Calculated properties

Q: What does vdW-DF give for the (11-20) surface of Ge2Si7C [R3m] (7.5 Å film)?
A: The E_vac − EF is 4.50 eV.

Task: estimate the r2SCAN result for monoclinic Ba8RhPtAg2 [P2/m].
Answer: cell parameter a 7.659 angstrom, b lattice parameter 9.429 angstrom and unit-cell parameter c 7.782 angstrom

Task: estimate the rVV10 result for tetragonal HfMn4As2(100) [P4_2/mnm] (10.4 Å thin film) (remark: doubtful).
Answer: density of electronic states g(E) within roughly 0.2 eV on either side of the Fermi level 0.850 states/eV per atom, spin polarization ratio near the Fermi energy -10.18 % and maximum spin magnetic moment on a single atom 3.314 μ_B

Q: What does HISS give for the (010) surface of Pd5Zn6 [C2/m] (12.8 Å film) (remark: doubtful: it includes the strain energy of another functional's geometry)?
A: The surface energy is 1.13 J/m2.

Task: estimate the r2SCAN result for tetragonal TiRu2Pt2Al3 [P4mm].
Answer: volume per atom 14.1 Å³/atom

Q: What does TM give for the (11-20) surface of PtPd5 [P-6m2] (8.2 Å film)?
A: The calculated band gap is 0.00 eV.

Task: estimate the r²SCAN+D3(BJ) result for a neutral vacant Se site in monoclinic Sb2SeTe2 [P2_1/m] (40-site supercell).
Answer: average outward displacement of the defect's nearest neighbors -0.068 angstrom and largest displacement magnitude among host-lattice atoms 0.317 angstrom

Q: What does r2SCAN give for a thin (100)-oriented layer of Mg2ScSn3 (approximately 9 Å in thickness, {110}-oriented with respect to the parent tetragonal axes)?
A: The E_vac − EF is 3.89 eV.

Q: What does HSE06 give for tetragonal La2H5 [I4_1/amd]?
A: The density of electronic states g(E) within roughly 0.4 eV on either side of the Fermi level is 0.128 states/eV per atom.

Q: What does PBEsol give for the (010) surface of Ca2PdAu [P21/m] (6.7 Å film)?
A: The density of electronic states g(E) within roughly 0.2 eV on either side of the Fermi level is 0.578 states/eV per atom.

Q: What does r²SCAN+SOC give for Sr at the Ca position in orthorhombic CaIr2Sn2 [Cmme] (substituted fraction x = 1/6)?
A: The density of electronic states g(E) within roughly 0.4 eV on either side of the Fermi level is 0.455 states/eV per atom.

Task: estimate the LDA result for a neutral vacant Zn site (site 2 of 3) in rhombohedral HgZn3S3Te [R3m] (32-site supercell).
Answer: cell spin magnetic moment 0.002 μ_B and maximum spin magnetic moment on a single atom 0.000 μ_B